{"compound": "InGaZnO4 (amorphous, low density, 5.53 g/cm³)", "system": "O atom (bonded to 1 In and 2 Ga; 3.62 Å from the defect) at interstitial H (charge +1; as a hydroxyl; nearest metals Zn at 2.3 Å, Ga at 2.4 Å, Zn at 2.8 Å, Zn at 2.9 Å and Zn at 3.1 Å)", "method": "LAK on r2SCAN geometries", "remark": "such values missed their lab check; a learned potential made the glass", "¹⁷O NMR quadrupolar coupling parameter C_Q [MHz]": 4.38}
{"compound": "amorphous In-Ga-Zn oxide (In:Ga:Zn = 5:1:3)", "system": "O atom (bonded to 1 In, 1 Ga and 1 Zn; 3.03 Å from the defect) at interstitial H (charge -1; as H on metal; nearest metals In at 1.8 Å, In at 2.3 Å, In at 2.4 Å, Zn at 2.7 Å and In at 3.4 Å)", "method": "HSE06 on r2SCAN geometries", "remark": "such values missed their lab check; a learned potential made the glass; usually not the lowest form at this charge; includes a lasting rearrangement of the glass", "¹⁷O NMR quadrupolar coupling parameter C_Q [MHz]": 4.83}
{"compound": "non-crystalline Ga-Zn oxide of metal composition Ga:Zn = 1:1", "system": "O atom (bonded to 1 Ga and 2 Zn; 3.14 Å from the defect) at an O vacancy holding one H (charge -1; as H on metal; the missing O was bonded to 2 Ga and 2 Zn; nearest metals Ga at 1.3 Å, Zn at 1.8 Å, Zn at 2.1 Å, Zn at 3.2 Å and Zn at 3.4 Å)", "method": "r2SCAN", "remark": "such values missed their lab check; a learned potential made the glass; metals trap two of the electrons, and in HSE06 such forms are almost never as stable as charge +1", "¹⁷O NMR quadrupolar coupling parameter C_Q [MHz]": 4.87, "EFG asymmetry parameter η": 0.59}
{"compound": "non-crystalline In-Zn oxide of metal composition In:Zn = 1:3", "system": "O atom (bonded to 1 In and 3 Zn at 1.93 to 2.21 Å), sample 3, generated by quenching, no defect introduced", "method": "r2SCAN with semicore states", "remark": "such values missed their lab check; a learned potential made the glass", "¹⁷O NMR quadrupolar coupling parameter C_Q [MHz]": 2.34}
{"compound": "non-crystalline In-Ga oxide of metal composition In:Ga = 1:1", "system": "O atom (bonded to 3 Ga at 1.82 to 1.93 Å), sample 1, generated by quenching, no defect introduced", "method": "HSE06 on r2SCAN geometries", "remark": "such values missed their lab check; a learned potential made the glass", "¹⁷O NMR quadrupolar coupling parameter C_Q [MHz]": 5.43}
{"compound": "amorphous In-Ga-Zn oxide (In:Ga:Zn = 1:3:6)", "system": "O atom (bonded to 1 Ga and 2 Zn; 2.96 Å from the defect) at interstitial H (charge +1; as a hydroxyl; nearest metals Zn at 2.4 Å, Zn at 2.5 Å, Zn at 2.7 Å, Ga at 2.9 Å and In at 2.9 Å)", "method": "r2SCAN", "remark": "such values missed their lab check; a learned potential made the glass", "¹⁷O NMR quadrupolar coupling parameter C_Q [MHz]": 4.87, "EFG asymmetry parameter η": 0.68}
{"compound": "a-InGaZnO (In:Ga:Zn = 4:2:3)", "system": "O atom (bonded to 2 In and 2 Ga at 1.84 to 2.43 Å), sample 5, generated by quenching, no defect introduced", "method": "r2SCAN with semicore states", "remark": "such values missed their lab check; a learned potential made the glass", "¹⁷O NMR quadrupolar coupling parameter C_Q [MHz]": -2.59}
{"compound": "a-InGaZnO (In:Ga:Zn = 2:2:1)", "system": "O atom (bonded to 2 In, 1 Ga and 1 Zn at 1.89 to 2.15 Å), sample 5, generated by quenching, no defect introduced", "method": "r2SCAN with semicore states", "remark": "such values missed their lab check; a learned potential made the glass", "¹⁷O NMR quadrupolar coupling parameter C_Q [MHz]": -2.64}
{"compound": "a-InGaZnO (In:Ga:Zn = 2:1:1)", "system": "O atom (bonded to 3 In and 1 Ga at 2.02 to 2.31 Å), sample 1, generated by quenching, no defect introduced", "method": "r2SCAN", "remark": "such values missed their lab check; a learned potential made the glass", "¹⁷O NMR quadrupolar coupling parameter C_Q [MHz]": 2.78, "EFG asymmetry parameter η": 0.41}
{"compound": "a-InGaZnO (In:Ga:Zn = 1:3:2)", "system": "O atom (bonded to 3 Ga; 2.68 Å from the defect) at an O vacancy holding two H (charge 0; as two H on metals; the missing O was bonded to 1 In, 1 Ga and 2 Zn; nearest metals Zn at 1.7 Å, Ga at 1.9 Å, Zn at 2.3 Å, In at 2.4 Å and Zn at 3.5 Å)", "method": "r2SCAN", "remark": "such values missed their lab check; a learned potential made the glass", "¹⁷O NMR quadrupolar coupling parameter C_Q [MHz]": 5.85, "EFG asymmetry parameter η": 0.43}
{"compound": "a-InGaZnO (In:Ga:Zn = 1:2:1)", "system": "O atom (bonded to 4 In; 3.60 Å from the defect) at interstitial H (charge +1; as a hydroxyl; nearest metals Ga at 2.4 Å, Zn at 2.7 Å, In at 2.7 Å, Ga at 2.8 Å and In at 3.0 Å)", "method": "HSE06 on r2SCAN geometries", "remark": "such values missed their lab check; a learned potential made the glass", "¹⁷O NMR quadrupolar coupling parameter C_Q [MHz]": 2.34}
{"compound": "non-crystalline In-Zn oxide of metal composition In:Zn = 1:1", "system": "O atom (bonded to 2 In and 1 Zn; 3.03 Å from the defect) at interstitial H (charge -1; as H on metal; nearest metals In at 1.8 Å, Zn at 2.3 Å, Zn at 2.6 Å, Zn at 2.7 Å and In at 3.2 Å)", "method": "HSE06 on r2SCAN geometries", "remark": "such values missed their lab check; a learned potential made the glass; usually not the lowest form at this charge", "¹⁷O NMR quadrupolar coupling parameter C_Q [MHz]": 4.82}